Simulation summary

DFT-PBEsol run on Ga-substituted m-phase ZrO2 (P21/c) with a Ga cation fraction of 6.25% and a compensating O-vacancy fraction of 1.56%, clamped to the polar phase's (111) plane at +1% biaxial strain, in its own lowest orientation, one quasi-random Zr30Ga2O63 cell (remark: not checked against measurements) finished: shortest edge length of the pseudo-cubic unit cell = 4.935 Å, middle pseudocubic lattice parameter = 5.100 Å, longest pseudocubic lattice parameter = 5.276 Å
r2SCAN-D4//PBE0-D3(BJ) run on gas-phase reaction SiMe3(CF3) → SiMe3 + CF3 finished: bond dissociation enthalpy at 298 K = 358.6 kJ mol⁻¹
r2SCAN+rVV10//rev-vdW-DF2 run on the reaction Al(C2H5)(Cp)* → Al(C2H5)* + (Cp)* on Al-terminated Al3Ta(110) (remark: the same calculation in rev-vdW-DF2 missed its lab check; the saddle has no imaginary mode on a rigid slab) finished: E_a from the adsorbed reactant = 0.28 eV
HSE06 ΔSCF run on Al2O3/SiO2 on Si(001), mean line of the regular O atoms inside the amorphous SiO2 on the channel's lower face in a stack (remark: one small model of the interface; includes this model's interface dipole) finished: O 1s binding energy relative to the Si valence band maximum, calibrated to one experimental peak = 532.03 eV
DFT-r2SCAN run on amorphous indium gallium zinc oxide with an atomic ratio of In:Ga:Zn = 1:3:2, Ga atom (neighbours O at 1.84, 1.84 and 1.87 Å; nearest metal Zn at 2.79 Å; 1.93 Å from the defect) with the most spin in its sphere at an O vacancy holding one H (charge 0; as H on metal; the missing O was bonded to 2 Ga and 1 Zn; nearest metals Zn at 1.4 Å, Ga at 1.9 Å, Ga at 2.3 Å, Zn at 3.1 Å and Zn at 3.7 Å) (remark: not checked against measurements; a learned potential made the glass; this method's Ga and In couplings were 30 to 70% too small in two measured radicals; the isotropic part lacks core polarization; this form is never the stable one in HSE06) finished: ⁶⁹Ga Fermi-contact hyperfine constant = 1335 MHz, smallest-magnitude principal value of the ⁶⁹Ga hyperfine tensor = 1263 MHz, ⁶⁹Ga hyperfine tensor eigenvalue of second-largest magnitude = 1266 MHz, ⁶⁹Ga hyperfine coupling A_zz (largest-magnitude principal value) = 1475 MHz
r2SCAN+rVV10//PBE0-D3(BJ) run on gas-phase reaction PhMe → cyclo[C(CH2)CHCHCHCHCH] + H finished: reaction enthalpy Δ_rH at T = 298 K = 352.1 kJ mol⁻¹
r2SCAN+rVV10 on rev-vdW-DF2 geometries run on adsorbate-free Ag(111) surface, ordered monolayer of the carboxylic acid C19H38O2 (R-COOH → RCOO* + ½ H2, R = octadecyl), 3.97 molecules per nm², 2 per cell (remark: not checked against measurements) finished: per-molecule reaction energy ΔE_r (from the uncoated surface and gaseous reactant, ΔE_r < 0 favorable) = -1.94 eV, bare-surface work function Φ_0 = 4.53 eV
HSE06-D3(BJ)//r2SCAN+rVV10 run on clean silicon (001) 2×1 surface under an equibiaxial in-plane strain of +1.5%, neutral Sb atom on Si's site, 2.44 nm² cell (remark: r2SCAN+rVV10 missed its lab check; its electronic state is in doubt) finished: layer-9-to-top-layer segregation energy, negative values favour segregation = -1.47 eV, segregation energy from layer 9 to layer 2, negative if favorable = -0.43 eV, layer-9-to-layer-3 segregation energy, inter-row position, negative values favour segregation = -0.33 eV, E_seg, 9th → 3rd layer, under a dimer row (negative if favorable) = -0.08 eV, E_seg, 9th → 4th layer, between dimer rows (negative if favorable) = -0.31 eV, segregation energy to the 4th atomic layer from the 9th, under a dimer row (negative = energetically favored) = -0.24 eV
LDA on rescaled PBEsol geometries run on cubic Rh (#225), {100}-microfaceted close-packed step (A step) on the (111) surface, unreconstructed, one layer high, from the vicinal (335) surface with terraces 8.5 Å wide (remark: such dipoles came out smaller than the few measured ones) finished: electric dipole moment of one repeat length of step (positive for work function change ΔΦ < 0) = 0.142 D
r2SCAN+rVV10 run on polar Pca2₁ phase of ZrO2 with 6.25 cat.% Ce, (111) film at -1% biaxial strain, one quasi-random Zr30Ce2O64 cell (remark: not checked against measurements) finished: a = 5.261 Å, unit-cell dimension along the b axis = 5.074 Å, c lattice parameter = 5.099 Å
DFT-r2SCAN run on an interstitial O2 molecule in amorphous In-Ga-Zn oxide (In:Ga:Zn = 5:1:6), at a site beside a void where it rests at charge 0 as a triplet O2 molecule, with O bonded to no metal, and O bonded to no metal, Fermi level at the conduction band minimum, against O2 gas (remark: a learned potential made the glass; not checked against measurements, and a related check on crystals missed; without dispersion; one site in one model; includes a lasting rearrangement of the glass) finished: E^f (q = -2) = 0.04 eV
rev-vdW-DF2 run on atomic H on the Si-terminated tetragonal WSi2(112) surface, 1.2 H atoms/nm², most stable site (remark: this method missed its lab check on pure metals) finished: adsorption energy per H atom with respect to H2 gas (negative when exothermic) = -0.61 eV
r2SCAN-D4//ωB97X-D3(BJ) run on gaseous NiO, name: nickel monoxide (remark: the singlet is spin-contaminated, so the true gap is probably about twice this) finished: singlet–triplet electronic energy gap (E_S − E_T) = 0.51 eV
r2SCAN+rVV10 run on regular Hf-O bond near the interface of HfO2 on Si(001), 1.7 Å into the amorphous HfO2 from interface 1, the upper (001) face of Si against HfO2, total charge 0, reaction: among the atoms of Hf-O + H2, a step that breaks Si-O and H-H and forms Si-H, O-Hf and O-H (remark: one path at one site in one model; a more direct path may be much lower; an end point may not be fully relaxed; more than one step, with one saddle converged; the path dips below its start; not checked against measurements) finished: E_a,fwd = 2.31 eV
LAK with a full core hole on r2SCAN geometries run on a-InGaZnO4 obtained at a quenching rate of 270 K ps⁻¹, O atom (neighbours Zn at 1.88 Å (which has 4 O), Zn at 1.92 Å (4 O), Zn at 1.98 Å (4 O), Zn at 2.14 Å (5 O); 3.51 Å from the defect) at an O vacancy (charge 0; the missing O was bonded to 1 In, 1 Ga and 2 Zn; nearest metals Zn at 1.7 Å, Zn at 1.7 Å, Ga at 1.7 Å, In at 2.4 Å and In at 3.4 Å), 1 eV broadening, energy scale calibrated to ZnO's measured peak (remark: not checked against measurements; a learned potential made the glass; includes a lasting rearrangement of the glass) finished: O K-edge absorption cross section at the 1st of 3 peaks = 1.10 Mb, maximum cross-section σ_max of O K-edge absorption peak 2 of 3 = 0.78 Mb, σ_peak (O K-edge XAS, peak 3 of 3) = 0.52 Mb
ωB97M-V/C-PCM//B3LYP-D4 with no outer waters and a literature proton hydration energy run on dissociation of [Co(C3H4N2)(H2O)5]³⁺ into [Co(C3H4N2)(OH)(H2O)4]²⁺ and H⁺ in water, ligand, in any protonation state: pyrazole (remark: the same calculation in ωB97M-V/SMD missed its lab check) finished: pKa value at 25 °C = -15.4
DFT-HSE06 run on 4H-SiC, O replacing C, 4H polytype, charge +1, spin 1/2, on the hexagonal site of C, about Cs symmetry, nucleus: O with 3 Si at 1.83 to 1.85 Å, part of the defect, 2.6 Å from the atom with the most spin finished: isotropic hyperfine interaction with the oxygen-17 nucleus = -199 MHz, electron–nuclear dipolar coupling constant T for ¹⁷O (A∥ = A_iso + 2T) = -8.38 MHz, oxygen-17 quadrupole coupling constant (QCC) = 6.13 MHz, electric field gradient asymmetry parameter = 0.06, Voronoi atomic spin population ρ = 0.107 electrons, s-projected spin magnetization within the atom's PAW sphere = 0.020 electrons
r2SCAN on r2SCAN+rVV10 geometries run on bare Ge(100), with buckled dimers (p(2×2)), N atom (in C6H18HfN3; bonded to 2 C and Hf; one of 2 alike) of the adsorbed product of the step Hf(NMe2)4 → Hf(NMe2)3* + NMe2*, coverage 0.78 per nm² (remark: the product may have lower forms) finished: Q_Bader of N (ground state) = -1.29 e, Bader charge on core-ionised N, counting the hole's positive charge = -1.20 e, number of electrons gained by the adsorbate on core-hole formation from Bader analysis, which overestimates the charge transfer = 0.34, spread of the N 1s initial-state shifts across like atoms (highest minus lowest) = 0.10 eV
r2SCAN+rVV10 run on amorphous SiO2 with 4.1 OH per nm², reaction O-H* + Ru(EtCp)2 → O-Ru(EtCp)* + EtCpH (Ru(EtCp)2 = bis(ethylcyclopentadienyl)ruthenium) at a full inhibitor layer of benzotriazole (bound by benzotriazole + OH* → C6H4N3* + H2O; 2.1 per nm²), less one molecule per cell,, 1.45 nm² cell (remark: one patch of a glass that a learned potential made; the reference layer relaxed to a lower form; the slab has a lower form) finished: net Bader charge of the reacting Ru atom at the TS = 0.72 e, net Bader charge of the reacting C atom at the TS = -0.29 e
rev-vdW-DF2 run on molybdenum adatoms on the (110) face of molybdenum, 1.12 nm² cell finished: work function of the adsorbate-covered surface at 0.9 per nm² = 4.50 eV, Bader net charge per adsorbed species (mean) at 0.9/nm² = -0.10 e, work function of the adsorbate-covered surface at 14.3 per nm² = 4.77 eV, Bader net charge per adsorbed species (mean) at 14.3/nm² = -0.07 e
a collision-limit estimate on r2SCAN-D4//PBE0-D3(BJ) run on gas-phase reaction CdF → Cd + F (remark: not checked against measurements) finished: log10 of the upper-bound first-order rate constant (s⁻¹) in the high-pressure limit at 200 °C = -15.3, log10 of the upper-bound first-order rate constant (s⁻¹) in the high-pressure limit at 300 °C = -10.1, log10 of the upper-bound first-order rate constant (s⁻¹) in the high-pressure limit at 400 °C = -6.5
ωB97M-V//r2SCAN+rVV10 run on fluorinated anatase TiO2(101) (10.3 F nm⁻²), reaction Ti* + 4 F* + 2 Hacac(g) → Ti vacancy + TiF2(acac)2(g) + 2 HF(g) at a top Ti atom (originally bonded to 4 O and 2 F), 1.16 nm² cell (remark: r2SCAN+rVV10 missed its lab check on which materials etch) finished: ΔE_rxn per atom removed (overall reaction) = 3.42 eV
transition-state theory on HSE06-D3(BJ)//r2SCAN+rVV10 with a ωB97M-V cluster correction run on amorphous Si3N4 slab bearing 4.3 NH2 and 4.3 NH per square nanometer of surface, etch step (*N)2SiF2 + HF(g) + H2O(g) → (*N)SiF3 + *NH + H2O(g) (HF breaking the Si-N back bond, with H2O as the proton's relay; once the site has reacted with 1 HF), at the Si that starts bonded to F at 1.59, F at 1.61, N at 1.73 and N at 1.75 Å, whose 1.73 Å bond breaks, 1.16 nm² cell (remark: r2SCAN+rVV10 missed its lab check on barriers; its edge-sharing tetrahedra may be unusually reactive; one patch of a glass that a learned potential made; one site of one small amorphous model; the surface is metastable, as it has a lower form) finished: log10(k/s⁻¹) for barrier crossing from the adsorbed state at 25 °C = -11.4, log10(k/s⁻¹) for barrier crossing from the adsorbed state at 250 °C = -1.7, log10(k/s⁻¹) for barrier crossing from the adsorbed state at 600 °C = 3.5
r2SCAN ΔSCF run on α-Al2O3 (R-3c), C on Al's site next to Mg on Al's site, charge 0, atom: C with 3 O at 1.28 to 1.32 Å, part of the defect (remark: such values missed their lab check) finished: initial-state term of ΔE_B(C 1s) (reference: C on the Al site, defect charge +1) = -0.49 eV
harmonic transition-state theory on rev-vdW-DF2 run on reaction Ir(cyclo[C(CHCH3)CHCHCHCH])* → Ir* + cyclo[C(CHCH3)CHCHCHCH]* on Si-terminated IrSi(011) (axes b < a < c) (remark: this method missed its lab check on barriers; the saddle is mainly another motion than the bond's breaking) finished: log10 of the forward rate constant in s⁻¹ at 200 °C = -5.4, log10 of the forward rate constant in s⁻¹ at 300 °C = -2.2, log10 of the forward rate constant in s⁻¹ at 400 °C = 0.0, base-10 logarithm of the per-site reverse rate constant in s⁻¹ at 300 °C and unit coverages = 11.1
transition-state theory on r2SCAN-D4//PBE0-D3(BJ) run on gas-phase reaction Mn(EtCp)2 + H2O → Mn(EtCp)(OH) + EtCpH (remark: not checked against measurements; a ground state's spin is unsure; the products need a change of spin; the barrier from the reactants' complex may be much higher) finished: log10 of the pseudo-first-order rate constant in s⁻¹ at 100 Pa of co-reactant and 200 °C = -11.1, log10 of the pseudo-first-order rate constant in s⁻¹ at 100 Pa of co-reactant and 300 °C = -8.7, log10 of the pseudo-first-order rate constant in s⁻¹ at 100 Pa of co-reactant and 400 °C = -7.0
DFT-r2SCAN run on a-InGaO (In:Ga = 3:1), O atom (bonded to 3 In and 1 Ga at 1.86 to 2.27 Å), defect-free, quenched sample 2 (remark: such values missed their lab check; a learned potential made the glass) finished: NQCC C_Q for ¹⁷O = -1.90 MHz, quadrupolar asymmetry parameter η_Q = 0.55
binary-encounter-Bethe (BEB) theory on Hartree-Fock orbitals with an ωB97M-V threshold run on gaseous InCl2(NEt2), name: dichloro(diethylamido)indium (remark: not checked against measurements) finished: total electron-impact ionization cross section at 70 eV = 22.1 Å², total electron-impact ionization cross section at 100 eV = 21.6 Å², total electron-impact ionization cross section at 200 eV = 17.3 Å², total electron-impact ionization cross section at 500 eV = 10.3 Å², total electron-impact ionization cross section at 1000 eV = 6.30 Å²
DFT (LDA) run on TiO2 (rutile, 12 f.u.) with Sc-for-Ti substitution (×3) and interstitial Sc (×1), lowest arrangement found, stress-free, space group P1, the ideal rutile cell's axes a ≤ b, single domain at 0 K and fixed strain (remark: the same calculation in r2SCAN+rVV10 missed its lab check; the rutile cell can't hold a distortion that may lower it; undoped rutile TiO2 comes out much too soft) finished: mean static relative permittivity = 59.2, static dielectric constant ε_0 in the a direction = 47.7, static dielectric tensor component ε_bb = 68.3, static dielectric tensor component ε_cc = 61.4
r2SCAN+rVV10//rev-vdW-DF2 run on fragmentation Ta(HBr)(NH)(a) → Ta(NH)(a) + HBr(a) on (10-11)-oriented ε-TaN with nitrogen termination (remark: the same calculation in rev-vdW-DF2 missed its lab check) finished: E_a from the adsorbed reactant = 0.16 eV
DFT-r2SCAN run on hcp Ru(0001) / 7 atomic planes of Ti-terminated rock-salt TiN(111) / hcp Ru(0001) junction, listed from the bottom up, matched at 9:7:9 surface cells, strained by up to 1.6%, each crystal's close-packed rows turned from the last one's by 19° then 19° (remark: an idealized interface) finished: interlayer distance from the underlying Ru to the TiN = 2.24 Å, nearest-neighbor Ru-N distance (shortest) across the lower TiN/Ru interface = 3.43 Å, nearest-neighbor Ru-Ti distance (shortest) across the lower TiN/Ru interface = 2.41 Å
HSE06-D3(BJ)//r2SCAN+rVV10 run on fluorinated (10-10) facet of wurtzite-phase ZnO carrying 11.9 F per square nanometre, reaction Zn(NH3)* + NH3(g) → Zn(NH3)2* at a top Zn atom (originally bonded to 4 F and 1 O), 1.34 nm² cell (remark: not checked against measurements; the surface is metastable, as it has a lower form) finished: ligand uptake energy (negative = exothermic) = -1.24 eV